First-principles data

perovskite CaTiO3 with 7 Sn for Ti in 8 formula units (one quasi-random cell, stress-free, space group P-1) was studied in PBEsol (remark: not checked against measurements), where its lowest zone-center optical phonon (40-atom cell, no LO-TO splitting) equals 84 cm-1 and its highest zone-center optical phonon (40-atom cell, no LO-TO splitting) equals 707 cm-1. Within harmonic transition-state theory on RPBE//rev-vdW-DF2, W(CH$_3$)$_4$* dissociation into W(CH$_3$)$_3$* and CH$_3$* on W(110) is found to have a log10 of the forward rate constant in s⁻¹ (200 °C) of 12.6, a log10 of the forward rate constant in s⁻¹ (300 °C) of 12.7, a log10 of the forward rate constant in s⁻¹ (400 °C) of 12.7 and a log10 of the backward rate constant in s⁻¹ (300 °C, per site at unit coverages) of 4.4. rock-salt MgO with 4 Be for Mg in 16 formula units (one quasi-random cell, (111) film at +2% biaxial strain, space group P1, pseudocubic axes a ≤ b ≤ c) was studied in LDA (remark: the same calculation in PBEsol on the r2SCAN+rVV10 structure missed its lab check; for one orientation of the dopants), where its optical permittivity along a equals 3.15, its optical permittivity along b equals 3.16 and its optical permittivity along c equals 3.14. The reaction N-H* + Ru(EtCp)2 → N-Ru(EtCp)* + EtCpH (Ru(EtCp)2 = bis(ethylcyclopentadienyl)ruthenium) on a-Si$_2$N$_2$O with NH$_2$, OH and NH surface densities of 1.7, 3.4 and 3.4 nm⁻² (A = 1.18 nm², P = 10 Pa) was studied in transition-state theory on rev-vdW-DF2//r²SCAN+rVV10 (remark: this method missed its lab check on sticking probabilities; an upper limit; its edge-sharing tetrahedra may be unusually reactive; one patch of a glass that a learned potential made; the slab has a lower form; with estimated vibrations), where its log10 of the net rate per site in s⁻¹, ignoring competing reactions (150 °C) equals -19.6, its log10 of the net rate per site in s⁻¹, ignoring competing reactions (250 °C) equals -15.0, its log10 of the net rate per site in s⁻¹, ignoring competing reactions (350 °C) equals -12.1 and its log10 of the net rate per site in s⁻¹, ignoring competing reactions (450 °C) equals -10.4. Within scalar-relativistic r²SCAN, the boron–gallium neutral-atom pair in isolation (pair potential normalized to the Coulomb repulsion of the bare nuclei, lowest electronic state obtained) (remark: not checked against measurements) is found to have a screening function (0.8 Å apart) of 0.0240, a screening function (0.9 Å apart) of 0.0173, a screening function (1 Å apart) of 0.0125, a screening function (1.1 Å apart) of 0.00889, a screening function (1.2 Å apart) of 0.00605 and a screening function (1.3 Å apart) of 0.00375. the reaction Rh(C2H4)2(acac)(g) + 19/2 O3(g) → Rh(s) + 2 C2H4(g) + 3 CO2(g) + 2 CO(g) + 19/2 O2(g) + 7/2 H2O(g) (acac: acetylacetonate) was studied in RPBE//rev-vdW-DF2 (remark: this method missed its lab check, putting depositions too far uphill), where its electronic reaction energy equals -31.42 eV, its reaction free energy with each gas at 1 bar (200 °C) equals -38.30 eV, its reaction free energy with each gas at 1 bar (300 °C) equals -39.71 eV and its reaction free energy with each gas at 1 bar (400 °C) equals -41.09 eV. Within B3LYP-D4/C-PCM, the first transition state in the aqueous cleavage of the In-As bond of In(OH)2(H2O)-AsH2 (a cluster model of InAs) by water (3 further explicit waters, in pure water, hydrolysis; at this point: H transfer) is found to have a In-As distance (bond to the leaving group) of 2.600 Å and a magnitude of the imaginary frequency of 992 cm-1. Within HSE06, an O vacancy near the interface of amorphous Al2O3 on amorphous InGa3Zn2O8 (0.7 Å into the amorphous Al2O3 from interface 1, at a site bonded to 3 Al) (remark: one site in one model) is found to have a net spin moment (charge state 0) of 0.00 μB and a shortest distance across the vacancy, Al-Al (charge state 0) of 2.90 Å. The reaction Si2H6(g) → SiH3* + SiH3* (dissociative adsorption) at the two atoms of one dimer (bare Si and bare Si) on H-terminated Si$_{0.25}$Ge$_{0.75}$(001)-(2×1) apart from the reaction site (surface cell area 2.51 nm²) was studied in r²SCAN+rVV10 (remark: one random arrangement of the alloy), where its zero-point correction to the activation barrier (from the adsorbed state) equals -0.06 eV, its zero-point correction to the transition-state energy (relative to the separated reactants) equals -0.03 eV, its zero-point correction to the adsorption energy before reaction equals 0.03 eV and its zero-point correction to the reaction energy (from the separated reactants to the product) equals 0.04 eV. Within rev-vdW-DF2, the band of the antisymmetric deformation of CH3 bonded to N (mixed with the antisymmetric deformation of CH3 bonded to C; scissor of CH2 bonded to C and N; 7 modes per cell) at the reacting site after the step N-H* + Hf(NEtMe)4 → N-Hf(NEtMe)3* + HNEtMe on AlN(10-10), with one NH2 on each top Al and one H on each top N (0.9 nm² cell) (remark: the product may have lower forms) is found to have a harmonic wavenumber (intensity-weighted mean) of 1438 cm-1. The band of the Si-H stretch of SiH bonded to three Si (5 modes per cell) at the reacting site before the step Si-H* + SiMe3(NMe2) → Si-SiMe3* + HNMe2 on Si(111), with one H on each top Si atom (1.2 nm² cell) was studied in PBEsol, where its mean length of the stretching bonds equals 1.509 Å. Within ωB97M-V//ωB97X-D3(BJ), gaseous SnH2Ph (name: dihydrido(phenyl)tin) (remark: not checked against measurements) is found to have a vertical ionization energy of 7.52 eV, an adiabatic ionization energy of 6.74 eV, a vertical electron affinity of 1.37 eV, an adiabatic electron affinity of 1.99 eV and an anion vertical detachment energy of 2.49 eV.